Crystal; Case; Functional; Remark; Mean energy of the second-lowest minority-spin Re d level in the conduction band (above the valence band edge) [eV]; Bottom of the second-lowest minority-spin Re d level in the conduction band (above the valence band edge) [eV]; Top of the second-lowest minority-spin Re d level in the conduction band (above the valence band edge) [eV]; Filling of the second-lowest minority-spin Re d level in the conduction band [%]; Share on Re of the second-lowest minority-spin Re d level in the conduction band [%]
β-Ga2O3 (C2/m) with Re on 8.33% of the Ga sites (3.2×10²¹ cm⁻³); periodic array of neutral dopants, site beside 6 O, at the undoped r2SCAN lattice, no spin-orbit coupling; LAK on r2SCAN geometries; "not checked against measurements; dopant states pin the Fermi level, so the carrier count is an estimate"; 5.54; 5.22; 5.91; 0.0; 74